crystal, space group, functional, result
Pb₄CdSe₂STe₂, Cm, DFT-HSE06, calculated density 7.831 g cm⁻³; average nearest-neighbor distance 2.994 Å; cell parameter a 35.81 Å; b 4.358 Å; c lattice constant 7.552 Å; cell angle beta (conventional cell) 93.99 degrees
Pd₃Te₂Se₂, Cm, r2SCAN+D3(BJ), calculated density 8.242 g cm⁻³; average nearest-neighbor distance 2.562 Å; mean separation ⟨d⟩ between tellurium and its 3 closest neighbors 2.624 Å; mean separation ⟨d⟩ between selenium and its 3 closest neighbors 2.527 Å
Ca₃MgS₃O, Amm2, DFT-r2SCAN, calculated density 2.539 g cm⁻³; average nearest-neighbor distance 2.350 Å; cell parameter a 3.938 Å; b 10.13 Å; c lattice constant 8.415 Å; mean separation ⟨d⟩ between oxygen and its 6 closest neighbors 2.725 Å
MgBePb₂As₄, I4̄, DFT-r2SCAN, calculated density 5.936 g cm⁻³; average nearest-neighbor distance 2.433 Å; cell parameter a 5.885 Å; c lattice constant 12.07 Å; mean separation ⟨d⟩ between lead and its 4 closest neighbors 2.728 Å
Hf₂ZrTiO₈, Imm2, DFT-PBEsol, calculated density 7.234 g cm⁻³; average nearest-neighbor distance 2.009 Å; cell parameter a 6.739 Å; b 6.750 Å; c lattice constant 6.299 Å; mean separation ⟨d⟩ between hafnium and its 6 closest neighbors 2.072 Å
RhCo2Ir6, Immm, DFT-PBEsol, calculated density 19.23 g cm⁻³; average nearest-neighbor distance 2.621 Å; cell parameter a 3.735 Å; b 7.926 Å; c lattice constant 8.017 Å; mean separation ⟨d⟩ between cobalt and its 12 closest neighbors 2.643 Å
SrCaMg₆, P4/mmm, DFT-r2SCAN, calculated density 2.097 g cm⁻³; average nearest-neighbor distance 3.256 Å; cell parameter a 5.342 Å; c lattice constant 7.591 Å; mean separation ⟨d⟩ between magnesium and its 6 closest neighbors 3.268 Å
Sr₂ZnHg₂Al, P6̄m2, DFT-r2SCAN, calculated density 6.781 g cm⁻³; average nearest-neighbor distance 2.958 Å; cell parameter a 4.713 Å; c lattice constant 8.516 Å; mean separation ⟨d⟩ between zinc and its 3 closest neighbors 2.721 Å; mean separation ⟨d⟩ between mercury and its 3 closest neighbors 2.721 Å
Mg2Cd3Hg3Se2Te6, P1, DFT-r2SCAN, calculated density 5.938 g cm⁻³; average nearest-neighbor distance 2.736 Å; cell parameter a 8.729 Å; b 8.730 Å; c lattice constant 9.084 Å; mean separation ⟨d⟩ between cadmium and its 4 closest neighbors 2.790 Å
NbWV₂S₅Te₃, Pm, r2SCAN+D3(BJ), calculated density 5.937 g cm⁻³; average nearest-neighbor distance 2.469 Å; cell parameter a 5.793 Å; b 3.323 Å; c lattice constant 13.41 Å; cell angle beta (conventional cell) 92.80 degrees
Rb₂CuAuBr₆, I4/mmm, DFT-HSE06, calculated density 4.529 g cm⁻³; average nearest-neighbor distance 2.692 Å; cell parameter a 7.666 Å; c lattice constant 11.37 Å; nearest-neighbor distance averaged over Br atoms 2.404 Å
CdHgMgO3, Cc, DFT-r2SCAN, calculated density 7.064 g cm⁻³; average nearest-neighbor distance 2.050 Å; cell parameter a 10.64 Å; b 6.141 Å; c lattice constant 5.543 Å; cell angle beta (conventional cell) 90.02 degrees